Task: estimate the PBEsol result for Ga4N3As (No. 25).
Answer: wavenumber of the lowest-lying optical phonon at the Brillouin zone centre (negative if imaginary) 85.70 cm⁻¹